Relaxed structures from a DFT study of Ge on Pt's site at the 1/2⟨110⟩ 60° dislocation in Pt (Fm-3m)

They can include metastable forms and reference structures, such as a clean host or a free molecule. Learned potentials proposed many of the starting structures, and made any amorphous part.

The defect in the dipole's cell (GePt629), relaxed in PBEsol with the first 417 atoms held:
630
Lattice="42.2779 0 -0.6929 1.1936 27.1104 0.6847 0 0 8.3149" pbc="T T T"
Pt 19.886 1.14 -0.294
Pt 40.86 10.074 -0.264
Pt 42.398 12.442 -0.335
Pt 14.929 1.365 -0.198
Pt 28.166 5.28 -0.194
Pt 23.306 5.441 -0.23
Pt 25.012 7.633 -0.173
Pt 39.349 7.726 -0.17
Pt 36.134 9.88 -0.16
Pt 41.211 3.319 -0.053
Pt 37.839 5.403 -0.083
Pt 29.799 7.508 -0.136
Pt 34.577 7.553 -0.115
Pt 31.403 9.778 -0.118
Pt 26.667 9.852 -0.117
Pt 23.578 12.271 -0.046
Pt 25.168 14.496 0.01
Pt 20.491 14.74 0.061
Pt 22.11 16.962 0.119
Pt 6.497 8.136 0.16
Pt 19.104 19.406 0.208
Pt 20.867 21.591 0.25
Pt 3.283 10.302 0.276
Pt 22.611 23.738 0.27
Pt 1.832 7.935 0.397
Pt 19.376 26.111 0.375
Pt 3.902 3.552 0.641
Pt 0.425 5.613 0.55
Pt 2.385 1.282 0.67
Pt 5.384 5.79 0.67
Pt 7.409 1.505 0.841
Pt 22.359 1.022 1.047
Pt 17.409 1.259 1.143
Pt 24.053 3.176 1.091
Pt 40.049 12.33 1.115
Pt 12.444 1.446 1.191
Pt 19.124 3.394 1.151
Pt 9.064 3.68 1.159
Pt 25.738 5.352 1.16
Pt 20.866 5.542 1.173
Pt 15.929 5.752 1.247
Pt 27.405 7.556 1.227
Pt 22.625 7.728 1.214
Pt 41.734 7.829 1.162
Pt 38.498 9.97 1.181
Pt 14.135 3.605 1.255
Pt 35.419 5.313 1.308
Pt 40.266 5.507 1.277
Pt 10.762 5.854 1.346
Pt 32.19 7.507 1.269
Pt 36.963 7.631 1.253
Pt 17.899 7.949 1.26
Pt 13.284 8.148 1.343
Pt 29.034 9.793 1.27
Pt 33.769 9.811 1.255
Pt 24.306 9.941 1.27
Pt 19.616 10.17 1.302
Pt 25.925 12.167 1.324
Pt 42.171 1.156 1.377
Pt 8.763 8.133 1.436
Pt 14.958 10.408 1.369
Pt 21.236 12.392 1.36
Pt 16.558 12.638 1.411
Pt 22.828 14.614 1.423
Pt 2.049 26.11 1.411
Pt 7.009 26.345 1.436
Pt 10.299 10.499 1.458
Pt 11.866 12.784 1.473
Pt 18.149 14.861 1.467
Pt 13.451 15.044 1.499
Pt 8.742 15.061 1.545
Pt 19.773 17.083 1.526
Pt 15.062 17.283 1.539
Pt 10.327 17.362 1.539
Pt 7.154 19.589 1.536
Pt 3.893 21.74 1.505
Pt 8.726 21.892 1.52
Pt 5.439 24.047 1.453
Pt 5.625 10.413 1.583
Pt 7.17 12.741 1.56
Pt 4.032 14.919 1.631
Pt 5.595 17.263 1.58
Pt 21.477 19.298 1.577
Pt 16.719 19.502 1.596
Pt 11.931 19.631 1.558
Pt 13.566 21.857 1.617
Pt 10.327 24.161 1.561
Pt 4.186 8.041 1.68
Pt 0.937 10.184 1.742
Pt 2.468 12.557 1.679
Pt 18.426 21.693 1.653
Pt 20.14 23.853 1.695
Pt 15.229 24.049 1.711
Pt 21.849 25.993 1.715
Pt 11.971 26.372 1.709
Pt 16.908 26.219 1.792
Pt 2.878 5.714 1.933
Pt 1.406 3.435 2.005
Pt 4.893 1.414 2.082
Pt 6.46 3.672 2.175
Pt 42.398 12.442 2.437
Pt 19.886 1.14 2.478
Pt 9.943 1.492 2.474
Pt 21.594 3.28 2.498
Pt 23.306 5.441 2.541
Pt 40.859 10.074 2.507
Pt 14.929 1.365 2.573
Pt 16.637 3.508 2.587
Pt 28.166 5.28 2.577
Pt 18.411 5.65 2.59
Pt 8.079 5.824 2.644
Pt 29.799 7.508 2.636
Pt 25.012 7.633 2.599
Pt 39.349 7.726 2.602
Pt 20.252 7.835 2.617
Pt 36.134 9.88 2.612
Pt 41.211 3.319 2.719
Pt 11.615 3.668 2.662
Pt 37.839 5.403 2.688
Pt 13.394 5.828 2.683
Pt 34.577 7.553 2.657
Pt 15.576 8.061 2.684
Pt 31.403 9.778 2.654
Pt 26.667 9.852 2.654
Pt 21.955 10.049 2.667
Pt 17.285 10.295 2.717
Pt 23.578 12.271 2.726
Pt 11.017 8.177 2.773
Pt 12.629 10.482 2.798
Pt 18.898 12.518 2.77
Pt 14.214 12.732 2.826
Pt 25.168 14.496 2.782
Pt 20.491 14.74 2.833
Pt 2.986 23.939 2.84
Pt 4.534 26.236 2.789
Pt 6.497 8.136 2.932
Pt 7.97 10.47 2.898
Pt 9.519 12.784 2.899
Pt 15.803 14.967 2.87
Pt 11.096 15.078 2.904
Pt 22.11 16.962 2.891
Pt 17.423 17.193 2.923
Pt 7.96 17.331 2.938
Pt 12.695 17.344 2.923
Pt 4.767 19.512 2.939
Pt 9.541 19.634 2.925
Pt 6.312 21.83 2.886
Pt 11.142 21.902 2.95
Pt 7.883 24.131 2.87
Pt 9.486 26.403 2.935
Pt 3.283 10.302 3.048
Pt 4.817 12.664 3.001
Pt 6.387 15.004 2.968
Pt 3.231 17.173 3.01
Pt 19.104 19.406 2.98
Pt 14.325 19.58 2.967
Pt 20.867 21.591 3.021
Pt 15.994 21.783 3.035
Pt 22.611 23.738 3.042
Pt 12.779 24.121 3.044
Pt 1.679 14.814 3.077
Pt 17.681 23.958 3.103
Pt 19.376 26.111 3.147
Pt 1.832 7.935 3.169
Pt 14.443 26.308 3.173
Pt 0.425 5.613 3.322
Pt 2.385 1.282 3.441
Pt 3.902 3.552 3.412
Pt 5.385 5.79 3.442
Pt 7.409 1.505 3.613
Pt 22.359 1.022 3.818
Pt 17.409 1.259 3.915
Pt 24.053 3.176 3.863
Pt 19.124 3.394 3.923
Pt 9.064 3.68 3.931
Pt 25.738 5.352 3.931
Pt 20.866 5.543 3.944
Pt 41.734 7.829 3.933
Pt 40.049 12.33 3.886
Pt 12.444 1.446 3.963
Pt 14.135 3.605 4.027
Pt 40.266 5.507 4.048
Pt 15.929 5.752 4.018
Pt 32.19 7.507 4.04
Pt 27.405 7.556 3.998
Pt 36.963 7.631 4.025
Pt 22.625 7.728 3.986
Pt 17.9 7.949 4.032
Pt 29.034 9.793 4.042
Pt 33.769 9.811 4.026
Pt 24.306 9.941 4.042
Pt 38.498 9.97 3.953
Pt 42.171 1.156 4.149
Pt 35.419 5.313 4.079
Pt 10.763 5.854 4.118
Pt 13.284 8.148 4.114
Pt 19.616 10.17 4.074
Pt 14.958 10.408 4.14
Pt 25.925 12.167 4.095
Pt 21.236 12.392 4.132
Pt 8.763 8.133 4.208
Pt 10.299 10.499 4.23
Pt 16.558 12.638 4.183
Pt 11.866 12.784 4.245
Pt 22.828 14.614 4.195
Pt 18.149 14.861 4.239
Pt 5.439 24.047 4.225
Pt 2.049 26.11 4.182
Pt 7.009 26.345 4.208
Pt 7.17 12.741 4.331
Pt 13.451 15.044 4.271
Pt 8.742 15.061 4.316
Pt 19.773 17.083 4.298
Pt 15.062 17.283 4.311
Pt 10.327 17.362 4.311
Pt 21.477 19.298 4.349
Pt 7.153 19.589 4.308
Pt 11.931 19.631 4.33
Pt 3.893 21.74 4.277
Pt 8.726 21.892 4.292
Pt 10.327 24.161 4.332
Pt 5.625 10.413 4.355
Pt 2.468 12.557 4.45
Pt 4.032 14.919 4.403
Pt 5.595 17.263 4.352
Pt 16.719 19.502 4.367
Pt 18.426 21.693 4.425
Pt 13.566 21.857 4.389
Pt 4.186 8.041 4.452
Pt 0.937 10.184 4.514
Pt 20.14 23.853 4.467
Pt 15.229 24.049 4.482
Pt 21.849 25.992 4.487
Pt 11.971 26.372 4.48
Pt 16.908 26.219 4.564
Pt 2.878 5.714 4.705
Pt 1.406 3.435 4.777
Pt 4.894 1.414 4.854
Pt 6.46 3.672 4.947
Pt 19.886 1.14 5.25
Pt 9.943 1.492 5.246
Pt 42.398 12.442 5.208
Pt 14.929 1.365 5.345
Pt 21.594 3.28 5.27
Pt 28.166 5.28 5.349
Pt 23.306 5.441 5.313
Pt 40.859 10.074 5.279
Pt 16.638 3.508 5.359
Pt 11.615 3.668 5.433
Pt 18.412 5.65 5.362
Pt 8.079 5.824 5.416
Pt 29.799 7.508 5.408
Pt 25.012 7.633 5.37
Pt 34.577 7.553 5.428
Pt 39.349 7.726 5.373
Pt 20.252 7.835 5.389
Pt 31.403 9.778 5.425
Pt 26.667 9.852 5.426
Pt 36.134 9.88 5.384
Pt 21.955 10.049 5.439
Pt 41.211 3.319 5.491
Pt 37.839 5.403 5.46
Pt 13.394 5.828 5.455
Pt 15.576 8.061 5.456
Pt 11.017 8.177 5.545
Pt 17.285 10.295 5.489
Pt 23.578 12.271 5.498
Pt 18.898 12.518 5.542
Pt 12.629 10.482 5.569
Pt 14.214 12.732 5.597
Pt 25.168 14.495 5.554
Pt 20.491 14.74 5.604
Pt 15.803 14.967 5.641
Pt 2.986 23.939 5.612
Pt 7.883 24.131 5.642
Pt 4.534 26.236 5.56
Pt 6.497 8.136 5.703
Pt 7.97 10.47 5.67
Pt 9.519 12.784 5.67
Pt 6.387 15.004 5.739
Pt 11.096 15.078 5.675
Pt 22.11 16.962 5.663
Pt 17.423 17.193 5.695
Pt 7.96 17.331 5.71
Pt 12.695 17.344 5.695
Pt 4.767 19.512 5.711
Pt 9.541 19.634 5.697
Pt 14.325 19.58 5.739
Pt 6.312 21.83 5.658
Pt 11.142 21.902 5.722
Pt 9.486 26.403 5.706
Pt 3.283 10.302 5.819
Pt 4.817 12.664 5.772
Pt 1.679 14.814 5.848
Pt 3.231 17.173 5.782
Pt 19.104 19.406 5.751
Pt 20.867 21.591 5.793
Pt 15.994 21.783 5.807
Pt 22.61 23.738 5.813
Pt 12.779 24.121 5.815
Pt 1.832 7.935 5.94
Pt 17.68 23.958 5.875
Pt 19.376 26.111 5.919
Pt 14.443 26.308 5.944
Pt 0.425 5.613 6.093
Pt 2.385 1.282 6.213
Pt 3.902 3.552 6.184
Pt 5.385 5.79 6.213
Pt 7.409 1.505 6.384
Pt 22.359 1.022 6.59
Pt 24.053 3.176 6.634
Pt 17.409 1.259 6.687
Pt 12.444 1.446 6.735
Pt 19.124 3.394 6.695
Pt 9.064 3.68 6.702
Pt 25.738 5.352 6.703
Pt 20.866 5.543 6.716
Pt 41.734 7.829 6.705
Pt 38.498 9.97 6.725
Pt 40.049 12.33 6.658
Pt 14.135 3.605 6.798
Pt 40.266 5.507 6.82
Pt 15.929 5.752 6.79
Pt 32.19 7.507 6.812
Pt 27.405 7.556 6.77
Pt 36.963 7.631 6.797
Pt 22.625 7.728 6.758
Pt 17.9 7.949 6.803
Pt 29.034 9.793 6.814
Pt 33.769 9.811 6.798
Pt 24.306 9.941 6.814
Pt 19.616 10.17 6.846
Pt 42.171 1.156 6.921
Pt 35.419 5.313 6.851
Pt 10.762 5.854 6.889
Pt 13.284 8.148 6.886
Pt 14.958 10.408 6.912
Pt 25.925 12.167 6.867
Pt 21.236 12.392 6.904
Pt 8.763 8.133 6.98
Pt 10.299 10.499 7.002
Pt 16.558 12.638 6.954
Pt 11.866 12.784 7.017
Pt 22.828 14.614 6.966
Pt 18.149 14.861 7.011
Pt 13.451 15.044 7.042
Pt 3.893 21.74 7.048
Pt 5.439 24.047 6.996
Pt 2.049 26.11 6.954
Pt 7.009 26.345 6.979
Pt 5.625 10.413 7.126
Pt 7.17 12.741 7.103
Pt 8.742 15.061 7.088
Pt 19.773 17.083 7.07
Pt 5.595 17.263 7.123
Pt 15.062 17.283 7.083
Pt 10.327 17.362 7.083
Pt 21.477 19.298 7.12
Pt 16.719 19.502 7.139
Pt 7.153 19.589 7.08
Pt 11.931 19.631 7.101
Pt 8.726 21.892 7.063
Pt 10.327 24.161 7.104
Pt 4.186 8.041 7.224
Pt 2.468 12.557 7.222
Pt 4.032 14.919 7.174
Pt 18.426 21.693 7.196
Pt 13.566 21.857 7.16
Pt 20.14 23.853 7.239
Pt 0.937 10.184 7.286
Pt 15.229 24.049 7.254
Pt 21.849 25.992 7.259
Pt 16.908 26.219 7.336
Pt 11.971 26.372 7.252
Pt 1.406 3.435 7.549
Pt 2.878 5.714 7.477
Pt 4.893 1.414 7.625
Pt 6.46 3.672 7.718
Pt 9.943 1.492 8.018
Pt 21.594 3.28 8.042
Pt 16.637 3.508 8.131
Pt 18.411 5.65 8.134
Pt 11.615 3.668 8.205
Pt 8.079 5.824 8.187
Pt 13.393 5.828 8.227
Pt 20.252 7.835 8.16
Pt 15.576 8.061 8.227
Pt 21.955 10.049 8.211
Pt 11.017 8.177 8.317
Pt 17.285 10.295 8.261
Pt 12.629 10.482 8.341
Pt 18.898 12.518 8.314
Pt 4.533 26.236 8.332
Pt 7.97 10.47 8.442
Pt 14.214 12.732 8.369
Pt 9.519 12.784 8.442
Pt 15.803 14.967 8.413
Pt 11.096 15.078 8.447
Pt 6.312 21.83 8.429
Pt 2.986 23.939 8.384
Pt 7.883 24.131 8.414
Pt 4.817 12.664 8.544
Pt 6.387 15.004 8.511
Pt 17.423 17.193 8.467
Pt 7.96 17.331 8.482
Pt 12.695 17.344 8.467
Pt 4.767 19.512 8.483
Pt 9.541 19.634 8.468
Pt 14.325 19.58 8.511
Pt 11.142 21.902 8.493
Pt 9.485 26.403 8.478
Pt 1.679 14.814 8.62
Pt 3.231 17.173 8.554
Pt 15.994 21.783 8.578
Pt 17.68 23.958 8.647
Pt 12.779 24.121 8.587
Pt 14.443 26.308 8.716
Pt 24.826 0.92 -0.371
Pt 26.505 3.09 -0.282
Pt 39.26 14.59 -0.263
Pt 29.768 0.752 -0.248
Pt 37.698 12.223 -0.211
Pt 31.407 2.969 -0.114
Pt 33.005 5.247 -0.091
Pt 28.276 12.091 -0.076
Pt 32.985 12.084 -0.121
Pt 29.861 14.348 -0.052
Pt 34.557 14.406 -0.137
Pt 34.719 0.793 0.008
Pt 39.689 1.038 0.012
Pt 36.288 3.098 -0.026
Pt 26.778 16.73 0.049
Pt 31.455 16.666 -0.044
Pt 28.47 18.99 0.068
Pt 30.762 21.268 0.081
Pt 23.832 19.177 0.157
Pt 25.768 21.378 0.166
Pt 27.576 23.538 0.164
Pt 29.287 25.696 0.246
Pt 32.663 23.316 0.325
Pt 24.324 25.879 0.276
Pt 34.318 25.603 0.651
Pt 37.86 23.6 0.819
Pt 42.804 23.828 0.78
Pt 39.355 25.873 0.757
Pt 36.418 21.339 0.874
Pt 41.321 21.532 0.874
Pt 27.291 0.836 1.032
Pt 39.898 19.212 1.018
Pt 41.607 14.703 1.059
Pt 38.443 16.848 1.136
Pt 28.958 3.017 1.17
Pt 35.341 12.137 1.225
Pt 36.913 14.474 1.188
Pt 35.197 18.996 1.209
Pt 32.247 0.724 1.301
Pt 33.846 3.007 1.339
Pt 30.592 5.235 1.253
Pt 30.632 12.063 1.29
Pt 32.211 14.372 1.291
Pt 33.751 16.71 1.263
Pt 37.203 0.917 1.411
Pt 38.747 3.207 1.354
Pt 27.514 14.405 1.367
Pt 29.111 16.655 1.386
Pt 30.762 18.941 1.381
Pt 24.446 16.837 1.473
Pt 26.163 19.069 1.499
Pt 28.265 21.308 1.514
Pt 30.107 23.472 1.545
Pt 2.381 19.416 1.588
Pt 23.314 21.479 1.601
Pt 25.09 23.632 1.601
Pt 26.803 25.781 1.618
Pt 0.868 17.069 1.681
Pt 33.799 21.338 1.781
Pt 31.8 25.626 1.771
Pt 35.332 23.486 2.132
Pt 36.856 25.744 2.141
Pt 41.842 25.991 2.124
Pt 40.34 23.714 2.196
Pt 42.276 19.313 2.334
Pt 38.885 21.429 2.294
Pt 24.825 0.922 2.401
Pt 40.79 16.962 2.443
Pt 29.761 0.773 2.522
Pt 26.505 3.091 2.49
Pt 39.261 14.59 2.509
Pt 37.523 19.109 2.493
Pt 32.985 12.08 2.646
Pt 37.698 12.224 2.56
Pt 34.56 14.39 2.629
Pt 36.098 16.725 2.591
Pt 31.409 2.975 2.659
Pt 36.288 3.096 2.746
Pt 33.006 5.248 2.681
Pt 28.277 12.093 2.694
Pt 29.863 14.354 2.718
Pt 31.436 16.639 2.725
Pt 32.973 18.981 2.713
Pt 34.719 0.796 2.782
Pt 39.684 1.036 2.784
Pt 26.775 16.727 2.819
Pt 28.466 18.985 2.835
Pt 30.971 21.28 2.835
Pt 23.834 19.177 2.929
Pt 25.779 21.38 2.938
Pt 1.472 21.637 2.915
Pt 27.584 23.546 2.933
Pt 29.293 25.702 3.012
Pt 24.323 25.879 3.048
Pt 32.682 23.445 3.107
Pt 34.327 25.629 3.424
Pt 39.347 25.865 3.53
Pt 36.357 21.334 3.638
Pt 41.322 21.531 3.646
Pt 37.84 23.585 3.593
Pt 42.804 23.827 3.553
Pt 27.29 0.837 3.804
Pt 41.607 14.704 3.831
Pt 39.889 19.211 3.786
Pt 28.959 3.016 3.945
Pt 38.439 16.848 3.903
Pt 30.591 5.236 4.026
Pt 35.343 12.128 3.996
Pt 36.912 14.473 3.957
Pt 33.767 16.636 4.045
Pt 35.218 18.991 4.011
Pt 32.247 0.726 4.075
Pt 33.845 3.007 4.112
Pt 38.743 3.204 4.126
Pt 30.63 12.059 4.061
Pt 32.208 14.343 4.064
Pt 27.513 14.403 4.138
Pt 37.191 0.906 4.183
Pt 29.101 16.653 4.161
Pt 24.445 16.837 4.245
Pt 30.737 18.954 4.165
Pt 26.17 19.07 4.272
Pt 28.274 21.306 4.26
Pt 30.098 23.477 4.296
Pt 2.38 19.416 4.361
Pt 23.314 21.479 4.37
Pt 25.088 23.632 4.372
Pt 26.802 25.782 4.388
Pt 0.868 17.069 4.453
Pt 33.558 21.275 4.507
Pt 31.786 25.646 4.538
Pt 35.267 23.454 4.88
Pt 36.832 25.72 4.915
Pt 41.835 25.989 4.895
Pt 40.324 23.71 4.965
Pt 42.271 19.314 5.104
Pt 38.867 21.427 5.057
Pt 24.826 0.92 5.173
Pt 40.788 16.962 5.213
Pt 29.77 0.752 5.302
Pt 26.505 3.09 5.263
Pt 37.698 12.222 5.331
Pt 39.26 14.59 5.28
Pt 37.538 19.1 5.268
Pt 31.407 2.97 5.431
Pt 32.985 12.074 5.422
Pt 34.559 14.38 5.402
Pt 36.101 16.707 5.366
Pt 36.286 3.095 5.517
Pt 33.005 5.247 5.453
Pt 28.277 12.092 5.466
Pt 29.861 14.349 5.491
Pt 31.43 16.619 5.502
Pt 32.975 18.904 5.507
Pt 34.715 0.788 5.553
Pt 39.684 1.036 5.554
Pt 26.775 16.728 5.593
Pt 28.47 18.983 5.61
Pt 30.791 21.265 5.604
Pt 23.834 19.177 5.697
Pt 25.768 21.378 5.709
Pt 1.468 21.636 5.688
Pt 27.576 23.54 5.699
Pt 29.285 25.7 5.784
Pt 24.323 25.879 5.82
Pt 32.587 23.41 5.89
Pt 34.311 25.604 6.198
Pt 42.798 23.826 6.323
Pt 39.34 25.864 6.3
Pt 36.36 21.313 6.405
Pt 41.31 21.531 6.416
Pt 37.825 23.58 6.363
Pt 27.293 0.832 6.576
Pt 41.607 14.703 6.603
Pt 39.896 19.208 6.561
Pt 28.958 3.012 6.715
Pt 36.912 14.471 6.731
Pt 38.44 16.844 6.677
Pt 32.247 0.713 6.847
Pt 30.591 5.234 6.797
Pt 30.631 12.058 6.834
Pt 35.341 12.135 6.772
Pt 32.209 14.356 6.841
Pt 33.755 16.666 6.849
Pt 35.232 18.954 6.779
Pt 33.844 3.004 6.882
Pt 38.746 3.207 6.896
Pt 27.513 14.403 6.91
Pt 29.109 16.649 6.938
Pt 37.205 0.92 6.954
Pt 24.446 16.837 7.017
Pt 30.753 18.935 6.951
Pt 26.162 19.068 7.044
Pt 28.242 21.3 7.036
Ge 33.864 21.512 6.983
Pt 2.38 19.416 7.131
Pt 23.308 21.478 7.143
Pt 30.063 23.471 7.087
Pt 25.086 23.631 7.144
Pt 0.867 17.07 7.224
Pt 26.801 25.778 7.161
Pt 31.793 25.601 7.334
Pt 35.294 23.443 7.688
Pt 40.329 23.713 7.735
Pt 36.849 25.738 7.683
Pt 41.839 25.991 7.665
Pt 38.873 21.428 7.83
Pt 42.275 19.313 7.877
Pt 40.789 16.961 7.986
Pt 37.538 19.101 8.043
Pt 36.103 16.719 8.15
Pt 32.997 19.598 8.177
Pt 1.467 21.637 8.457
